{"formula": "regular C-C bond with added O near the interface of SiO2 on the polar faces of 4H-SiC (model 4)", "case": "1.1 Å into the 4H-SiC from interface 1, the Si face, (0001), of 4H-SiC against SiO2", "xc": "HISS", "remark": "one site in one model; shallow levels aren't counted; the passivant doesn't stay bonded at the defect; the defect moves or rebonds away from this site; includes a wider rearrangement of the stack", "stable charge state at the VBM of 4H-SiC [e]": 2, "stable charge state for E_F at the 4H-SiC conduction band minimum [e]": 0.00}